Relaxed structures from a DFT study of the recoil ejection of MoN from the surface of initially bare Mo(100), then modified (added N: 15.2 per nm²); 3 Mo-N and 2 N-Mo bonds to the surface and whose Mo lies 1.07 Å below the highest atom

They can include metastable forms, forms that only their symmetry keeps from distorting, and reference structures, such as a clean host or a free molecule. Many lattices were held, and may come from another functional. Learned potentials proposed many of the starting structures, and made any amorphous part.

A slab (56 Mo and 12 N atoms), relaxed in r2SCAN with the first 16 atoms held:
68
Lattice="8.8926 0 0 0 8.8926 0 0 0 25.1" pbc="T T F"
Mo 2.223 0 2
Mo 6.67 0 2
Mo 0 2.223 2
Mo 4.446 2.223 2
Mo 2.223 4.446 2
Mo 6.67 4.446 2
Mo 0 6.67 2
Mo 4.446 6.67 2
Mo 0 0 3.572
Mo 4.446 0 3.572
Mo 2.223 2.223 3.572
Mo 6.67 2.223 3.572
Mo 0 4.446 3.572
Mo 4.446 4.446 3.572
Mo 2.223 6.67 3.572
Mo 6.67 6.67 3.572
Mo 2.224 0.001 5.146
Mo 2.223 4.446 5.081
Mo 6.68 4.448 5.12
Mo 4.456 6.672 5.104
Mo 8.89 6.671 5.092
Mo 6.671 0.004 5.166
Mo 0.002 2.221 5.157
Mo 4.448 2.219 5.156
Mo 4.442 0.005 6.716
Mo 8.877 0.003 6.703
Mo 2.211 2.208 6.717
Mo 6.664 2.218 6.724
Mo 4.455 4.433 6.691
Mo 8.887 4.435 6.692
Mo 2.229 6.682 6.694
Mo 6.662 6.688 6.692
Mo 2.271 4.445 8.098
Mo 0.047 6.64 8.133
Mo 6.66 4.478 8.19
Mo 4.445 6.657 8.181
Mo 4.444 2.209 8.337
Mo 2.227 8.891 8.313
Mo 6.675 0.02 8.353
Mo 8.858 2.224 8.361
Mo 2.175 2.175 9.868
Mo 6.546 2.376 9.888
Mo 6.75 6.735 9.88
Mo 4.407 8.801 9.913
Mo 0.041 8.853 9.869
Mo 4.306 4.347 10.032
Mo 2.197 6.705 9.989
Mo 0.06 4.38 10.078
N 2.101 4.372 10.145
N 0.045 6.654 10.24
N 6.371 4.492 10.261
N 4.51 6.591 10.275
Mo 6.701 0.244 11.532
Mo 2.413 0.048 11.75
Mo 4.205 2.078 11.735
Mo 8.87 2.217 11.717
N 0.009 0.13 11.934
N 2.085 2.005 11.935
N 6.477 2.278 12.05
N 4.001 4.097 12.134
Mo 7.157 4.215 12.1
Mo 2.23 4.924 12.056
N 2.217 6.807 12.116
Mo 5.47 6.999 12.086
Mo 8.047 7.099 12.092
N 4.457 8.808 12.052
N 0.315 4.187 12.255
N 6.862 5.884 13.124
